{"formula": "the gas-phase protolysis WOF4 + CH3SH → WO(CH3S)F3 + HF", "xc": "PBE0-D3(BJ)//ωB97X-D3(BJ)", "remark": "the same calculation in ωB97M-V missed its lab check on activation energies; the saddle lies below the separated products", "Δ‡H at 298 K (singlet PES, referenced to separated reactants) [kJ/mol]": 29.4}
{"formula": "gas-phase reaction of MoOCl3 with (CH3)2NNH2 giving MoO(CH3N(CH3)NH)Cl2 and HCl", "xc": "ωB97M-V//ωB97X-D3(BJ)", "remark": "this method missed its lab check on activation energies", "activation enthalpy ΔH‡ at 298 K for the doublet pathway from isolated reactants [kJ/mol]": -26.8}
{"formula": "gas-phase protolysis PtH2(MeCp)(CH3) + H2 → PtH3(MeCp) + CH4", "xc": "ωB97M-V//ωB97X-D3(BJ)", "remark": "this method missed its lab check on activation energies; part of the path wasn't followed, so the barrier may be higher", "Δ‡H at 298 K (singlet PES, referenced to separated reactants) [kJ/mol]": 191.0}
{"formula": "gas-phase formation of SiCl3CH3 and InH(CH3)2 from SiHCl3 and In(CH3)3 via ligand exchange", "xc": "CCSD(T)//ωB97X-D3(BJ)", "remark": "not checked against measurements; its basis overbinds saddles with such heavy atoms, so the barrier is probably too low", "Δ‡H at 298 K (singlet PES, referenced to separated reactants) [kJ/mol]": 86.1}
{"formula": "gas-phase reaction MoCp2 + Si(OH)(OSiH3)3 → MoH(OSi(OSiH3)3)Cp2", "case": "second reactant: a molecular model of a lone silanol; surface modeled: silica", "xc": "PBE0-D3(BJ)//ωB97X-D3(BJ)", "remark": "not checked against measurements", "Δ‡H at 298 K (singlet PES, referenced to separated reactants) [kJ/mol]": 14.4}
{"formula": "gas-phase abstraction MoH2(EtCp)2 + NH2 → MoH(EtCp)2 + NH3", "xc": "r2SCAN-D4//ωB97X-D3(BJ)", "remark": "the same calculation in ωB97M-V missed its lab check on activation energies", "activation enthalpy ΔH‡ at 298 K for the doublet pathway from isolated reactants [kJ/mol]": -16.6}
{"formula": "gas-phase reaction Sn(CH3)4 + CH3SH → Sn(CH3S)(CH3)3 + CH4", "xc": "r2SCAN-D4//ωB97X-D3(BJ)", "remark": "the same calculation in ωB97M-V missed its lab check on activation energies", "Δ‡H at 298 K (singlet PES, referenced to separated reactants) [kJ/mol]": 131.6}
{"formula": "oxidative addition reaction Pt(PF3)3 + CH4 → PtH(CH3)(PF3)3 in the gas phase", "xc": "PBE0-D3(BJ)//ωB97X-D3(BJ)", "remark": "the same calculation in ωB97M-V missed its lab check on activation energies", "Δ‡H at 298 K (singlet PES, referenced to separated reactants) [kJ/mol]": 123.2}